DFT results

With rev-vdW-DF2, we obtain for benzene adsorbed on bare cubic TaN(100), distorted (coverage 0.65 per nm², intact) (remark: the thin slab distorts; the surface is metastable, as it has a lower form) a shortest bond from adsorbate C to surface Ta of 2.29 Å.